TiCu3CsS4 (P21/m, no. 11) by DFT-HSE06 => computed Eg^dir 2.84 eV, computed band gap in the presence of spin-orbit coupling 2.54 eV
Mn3Cr2VP6O24 (P1, no. 1) by DFT-HSE06 => computed Eg^dir 1.44 eV
FeMoO4 (iron(II) molybdate) (P21/c, no. 14) by DFT-HSE06 => computed Eg^dir 2.71 eV
Mn3La11C18 (R-3, no. 148) by DFT-HSE06 => computed Eg^dir 0.88 eV, computed band gap in the presence of spin-orbit coupling 0.77 eV
K3La(AsO4)2 (P21) by DFT-HSE06 => computed Eg^dir 6.01 eV, computed band gap in the presence of spin-orbit coupling 6.01 eV
triclinic ruthenium tetraphosphide by GW (G₀W₀@r2SCAN) => computed Eg^dir 1.81 eV, spectral weight of the quasiparticle peak at the VBM 0.77, renormalisation factor Z at the conduction-band minimum 0.77, computed band gap in the presence of spin-orbit coupling 1.63 eV, computed SOC-corrected minimum direct gap 1.81 eV; vs experimental value: band gap = 0.64 eV (h, triclinic, powder, 400 to 550 K, thermal gap, twice the resistivity activation energy, resistivity vs temperature)
Zn2LiKO3 (P42/mnm, no. 136) by DFT-r2SCAN => computed Eg^dir 2.46 eV
calcite-type ytterbium borate by DFT-HSE06 => computed Eg^dir 4.52 eV